First-principles data

When C solute atom at an As lattice site, coherent TB on (111), in BAs (F-43m, #216) (rotation-type twin, net charge -1, vs. the equivalent bulk site on whichever side of the polar fault is lower in energy) is calculated with PBEsol on rescaled r2SCAN geometries (VASP) (remark: not checked against measurements; uncertain by about 0.005 eV from the potential step across the fault), the site energy at 1.1 Å from the fault center toward the cation face (hexagonal stacking) is 0.097 eV, the segregation energy E_seg (negative if favorable) in locally cubic stacking, 1.7 Å from the fault center on the anion-face side is 0.032 eV and the segregation energy in a cubic-stacked layer 3.8 Å from the fault centre towards the cation face is 0.015 eV.
We ran HSE06 on r2SCAN geometries (VASP) on substitutional O on the Si site at the (3,1) single Shockley stacking fault on the (0001) plane in SiC (P63mc, #186) (4H polytype, Zhdanov notation read toward the Si face, charge state 0, relative to the same defect at the bulk h site) (remark: not checked against measurements) and found that its segregation energy E_seg (negative if favorable) in locally cubic stacking, 0.9 Å from the fault center on the anion-face side is 0.006 eV, its site energy at 1.6 Å from the fault center toward the cation face (hexagonal stacking) is -0.011 eV and its site energy at 4.1 Å from the fault center toward the cation face (hexagonal stacking) is -0.011 eV.
When the Sb solute atom at the (110) surface of Mo (Im-3m, #229) (referenced to substitutional Sb on a mid-terrace Mo site in the topmost layer, unreconstructed stepped (5 4 -1) with 11.5 Å terraces and step edges parallel to [1-11], one Sb every 8.1 Å along the step direction) is calculated with RPBE on rescaled PBEsol geometries (remark: not checked against measurements; the guest largely left this site as it relaxed), the site energy for substitution of a top-layer Mo atom at the foot of the step is 1.31 eV.
When Mn on In's site at the coherent twin boundary on (111) in InP (F-43m) (a rotation twin, charge -1, relative to its site in the bulk on the polar fault's lower-energy side) is calculated with HSE06 on r2SCAN geometries (VASP) (remark: not checked against measurements; a relaxation didn't converge; uncertain by about 0.005 eV from the potential step across the fault), the site energy E_site in hexagonal (ABA) stacking at a distance of 1.3 Å from the central plane of the fault in the anion-face direction is 0.003 eV, the segregation energy in a cubic-stacked layer 2.1 Å from the fault centre towards the cation face is 0.019 eV and the segregation energy E_seg (negative if favorable) in locally cubic stacking, 4.7 Å from the fault center on the anion-face side is 0.000 eV.
When interstitial Cu atom at an intrinsic stacking fault (ISF) on (111) in InAs (F-43m, #216) (net charge +1, measured from its minimum-energy bulk position on whichever side of the polar fault is lower in energy) is calculated with r2SCAN (VASP) (remark: not checked against measurements; uncertain by about 0.005 eV from the potential step across the fault), the E_site (1.8 Å from the fault midplane toward the cation face, neighbors: 3 As + 3 In) is 0.036 eV.